Task: estimate the DFT-r2SCAN result for the barium lead tungsten oxide BaPbWO₆ (space group P312).
Answer: volume 16.5 Å³/atom

Task: estimate the DFT (LDA) result for the gallium aluminum phosphide GaAl₂P₃ (space group Imm2) (at 4 GPa).
Answer: volume 19.3 Å³/atom